Computed values

- ordered Rb₀.₅K₀.₅C (010) (space group Pnma, no. 62), 11.4 Å film: SCAN+rVV10 electron affinity 0.54 eV
- BC₃K₂N₃ (010) (space group Fdd2, no. 43), 10.0 Å film: HSE06 electron affinity 0.98 eV
- S₆SnTiZr, sheet: vdW-DF3-opt1 electron affinity 6.05 eV
- BaInTaO5, (110) film, about 11 Å thick (on the ordered crystal's own axes), with Pb for the outermost Ba: WC electron affinity 3.55 eV
- O₄SiTi (001) (space group P4̄2₁m, no. 113), 17.1 Å film: TASK electron affinity 2.48 eV
- Al5PAsSb3 (space group R3m), (11-20) surface, 6.3 Å film: mTASK electron affinity 4.55 eV
- pyrite-type O₂Pb (001), 10.8 Å film: PBEsol+D3(BJ) electron affinity 7.33 eV
- CdCu₂S₃SeSi (010) (space group Cm, no. 8), 15.5 Å film: r2SCAN+D3(BJ)-ATM electron affinity 4.13 eV
- MgN₂Sn, (100) film, about 9 Å thick ({10-10} on the underlying hexagonal axes), with Pb for the outermost Sn: r2SCAN electron affinity 4.70 eV
- rhombohedral N₃Na (101̄0), 8.4 Å film: LAK electron affinity 1.92 eV
- MoS₃TeW (space group Cm, no. 8), sheet, 1 layer: LDA (remark: doubtful) electron affinity 4.78 eV
- Cl₂HLa (space group R3m, no. 160), sheet, 3 layers: r2SCAN+D3(BJ) (remark: doubtful) electron affinity 3.28 eV
- PRbZn (112̄0) (space group P6₃/mmc, no. 194), 10.1 Å film: HSE06 electron affinity 2.10 eV
- ThZrTiO6 (space group Cm), (010) surface, 5.8 Å film: HSE06 electron affinity 1.99 eV
- CdCu₂GeS₃Se (010) (space group Cm, no. 8), 3.9 Å film: r2SCAN+rVV10 electron affinity 4.05 eV
- Hg3ZnSe2Te2 (space group R3m), (11-20) surface, 8.8 Å film: HSE06 electron affinity 4.12 eV